First-principles data

Q: What does DD-r²SCANH with spin-orbit coupling give for Ba3La4O9 (space group R3, #146)?
A: The DD-r²SCANH direct–fundamental gap difference Eg,dir − Eg is 0.00 eV.

Q: What does DD-r²SCANH with spin-orbit coupling give for HfSnS3 (space group Pnma, #62)?
A: The DD-r²SCANH direct–fundamental gap difference Eg,dir − Eg is 0.02 eV.

Task: estimate the DD-r²SCANH with spin-orbit coupling result for Zn3Ta2O8 (space group C2/c).
Answer: DD-r²SCANH direct–fundamental gap difference Eg,dir − Eg 0.00 eV

Task: estimate the DD-r²SCANH with spin-orbit coupling result for YTaO4 (space group I4_1/amd, #141).
Answer: DD-r²SCANH direct–fundamental gap difference Eg,dir − Eg 0.00 eV

Q: What does DD-r²SCANH with spin-orbit coupling give for Ag2SiO3 (space group Cmc2_1, #36)?
A: The DD-r²SCANH direct–fundamental gap difference Eg,dir − Eg is 0.30 eV.

Q: What does DD-r²SCANH with spin-orbit coupling give for Ba3MgTa2O9 (space group P-3m1, #164)?
A: The DD-r²SCANH direct–fundamental gap difference Eg,dir − Eg is 0.12 eV.

Task: estimate the DD-r²SCANH with spin-orbit coupling result for ordered Cd0.75Zn0.25Se (space group P-43m, #215).
Answer: DD-r²SCANH direct–fundamental gap difference Eg,dir − Eg 0.00 eV

Task: estimate the DD-r²SCANH with spin-orbit coupling result for Ca2InSbN4 (space group Pmn2_1, #31).
Answer: DD-r²SCANH direct–fundamental gap difference Eg,dir − Eg 0.02 eV

Task: estimate the DD-r²SCANH with spin-orbit coupling result for ilmenite-type NaNbO3 (space group R-3).
Answer: DD-r²SCANH direct–fundamental gap difference Eg,dir − Eg 0.00 eV

Q: What does DD-r²SCANH with spin-orbit coupling give for MgCd4S5 (space group I-4)?
A: The DD-r²SCANH direct–fundamental gap difference Eg,dir − Eg is 0.00 eV.

Task: estimate the DD-r²SCANH with spin-orbit coupling result for BaHf(BO3)2 (space group R-3c, #167).
Answer: DD-r²SCANH direct–fundamental gap difference Eg,dir − Eg 0.00 eV

Q: What does DD-r²SCANH with spin-orbit coupling give for β-Zn2P2O7?
A: The DD-r²SCANH direct–fundamental gap difference Eg,dir − Eg is 0.62 eV.